Crystal	Symmetry	Method	Computed band-gap energy [eV]
VMnAlC	P-6m2, No. 187	GGA-PBE	0.00